DFT results

AM05 run on Y4H11F (space group Cm, #8) finished: calculated energy band gap = 0.00 eV
HSE06 run on BiAsS (space group Pnma, #62) finished: calculated energy band gap = 0.00 eV
r2SCAN run on RhAu8 (space group I4/mmm, #139), +3% axial strain in the [001] direction finished: calculated energy band gap = 0.00 eV
r2SCAN run on CaAuBi (space group P63mc), +1.5% biaxial strain in the (0001) plane finished: calculated energy band gap = 0.00 eV